Computed values

When Ru$_3$HgC (ruthenium mercury carbide) (Pm$\bar{3}$m) (-1% uniaxial strain along [110]) is calculated with GGA-PBEsol (remark: doubtful), the magnetization M is 0.00 Bohr magnetons per atom.
When iron selenide (FeSe) (P6$_3$/mmc) (on the lattice of FeS) is calculated with GGA-PBE, the magnetization M is 0.00 Bohr magnetons per atom.
When Fe$_3$AlSi (iron aluminum silicide) (Pm$\bar{3}$m) is calculated with LAK, the magnetization M is 1.30 Bohr magnetons per atom.
When NbCr$_3$C$_4$ (niobium chromium carbide) (Pmmm) (on the lattice of VCr3C4) is calculated with GGA-PBE, the magnetization M is 0.27 Bohr magnetons per atom.
When Co2 Ge1 Ru2 Si1 (P$\bar{6}$m2) (at 4 GPa) is calculated with revPBE (remark: doubtful), the magnetization M is 0.00 Bohr magnetons per atom.
When CoMgCr$_4$O$_8$ (cobalt magnesium chromium oxide) (F$\bar{4}$3m) is calculated with LDA+U (remark: not the ground state), the magnetization M is 1.07 Bohr magnetons per atom.
We ran GGA-PBEsol on RbCuScN$_2$ (rubidium copper scandium nitride) (P$\bar{4}$m2) (+3% uniaxial strain along [100]) and found that its magnetization M is 0.00 Bohr magnetons per atom.
We ran r²SCAN on SrCo2P2 (I4/mmm) and found that its magnetization M is 0.20 Bohr magnetons per atom.
We ran HSE on MnZnTe2 (P-3m1) (remark: not the ground state) and found that its magnetization M is 1.24 Bohr magnetons per atom.
When BaCuCoAs$_2$ (barium copper cobalt arsenide) (I$\bar{4}$m2) (-2% biaxial strain in the (001) plane) is calculated with GGA-PBE, the magnetization M is 0.17 Bohr magnetons per atom.
We ran r²SCAN on Rb$_2$Mn$_2$O$_3$ (rubidium manganese oxide) (I2$_1$3) and found that its magnetization M is 0.00 Bohr magnetons per atom.
When the Mn-Fe-Ni compound Mn$_2$FeNi$_3$ (Pmmm) (-2% uniaxial strain along [100]) is calculated with GGA-PBE, the magnetization M is 1.03 Bohr magnetons per atom.
We ran PBEsol+U on La2CrVO6 (R-3) (remark: not the ground state) and found that its magnetization M is 0.50 Bohr magnetons per atom.
We ran revTPSS on the Au-Ni-Al compound AuNi$_6$Al (P4/mmm) and found that its magnetization M is 0.27 Bohr magnetons per atom.
We ran GGA-PBEsol on the Ni-Ag compound NiAg (Pm$\bar{3}$m) and found that its magnetization M is 0.09 Bohr magnetons per atom.
We ran vdW-DF2 on the Fe-Pd compound Fe$_4$Pd (I4/mmm) and found that its magnetization M is 2.22 Bohr magnetons per atom.
We ran GGA-PBEsol on HfTiV$_2$O$_8$ (hafnium titanium vanadium oxide) (C222) (-1.5% biaxial strain in the (010) plane) and found that its magnetization M is 0.16 Bohr magnetons per atom.
We ran LAK on Fe2RuPd2Ni3 (Pmm2) (+1.5% biaxial strain in the (010) plane) and found that its magnetization M is 1.39 Bohr magnetons per atom.
We ran DFT-LDA on the Mn-Co-Ni compound MnCoNi$_6$ (P4/mmm) (+3% uniaxial strain along [001]) and found that its magnetization M is 1.07 Bohr magnetons per atom.
When V$_4$FeS$_8$ (vanadium iron sulfide) (F$\bar{4}$3m) is calculated with WC, the magnetization M is 0.77 Bohr magnetons per atom.
When CoPt2Ni (Pmmm) (-4.5% biaxial strain in the (001) plane) is calculated with AM05, the magnetization M is 0.68 Bohr magnetons per atom.
When LaW$_2$MnO$_8$ (lanthanum tungsten manganese oxide) (P$\bar{1}$) is calculated with r²SCAN, the magnetization M is 0.33 Bohr magnetons per atom.
When rutile VO2 (P42/mnm) (started as rutile) is calculated with MS2, the magnetization M is 0.33 Bohr magnetons per atom.
When CoCu (R-3m) is calculated with TPSS, the magnetization M is 0.80 Bohr magnetons per atom.
When Mn3Co3AsSbP (P-6) (at 2.5 GPa) is calculated with GGA-PBE, the magnetization M is 1.05 Bohr magnetons per atom.
We ran PBE+U on Sr$_2$TiMnO$_6$ (strontium titanium manganese oxide) (P4/mmm) (at 4 GPa) (remark: not the ground state) and found that its magnetization M is 0.31 Bohr magnetons per atom.
When MgFeCr$_4$O$_8$ (magnesium iron chromium oxide) (Imm2) (+1.5% uniaxial strain along [100], other dimensions held) is calculated with r²SCAN, the magnetization M is 0.29 Bohr magnetons per atom.
We ran LDA (VWN) on LaPrCl$_6$ (lanthanum praseodymium chloride) (P$\bar{6}$) (+2.4% biaxial strain in the (0001) plane) and found that its magnetization M is 0.25 Bohr magnetons per atom.
We ran WC on SrFeO2 (P4/mmm) and found that its magnetization M is 0.73 Bohr magnetons per atom.
When BaEuSn$_2$O$_6$ (barium europium tin oxide) (P4/mmm) is calculated with GGA-PBEsol, the magnetization M is 0.68 Bohr magnetons per atom.
When S1 Se3 Sn1 V1 (Pm) is calculated with PBE+D3(BJ), the magnetization M is 0.13 Bohr magnetons per atom.
When CdCo2SnO6 (R3) (on the lattice of CdTi2SnO6) is calculated with PBEsol+U, the magnetization M is 0.57 Bohr magnetons per atom.